{"formula": "InSc3Se6", "sg": "R3, no. 146", "xc": "r²SCAN0", "ΔE_f [eV per atom]": -1.71}
{"formula": "VAuO4", "sg": "P-1, no. 2", "xc": "r²SCAN+U", "elastic shear modulus [GPa]": 53, "modulus of elasticity in tension [GPa]": 136}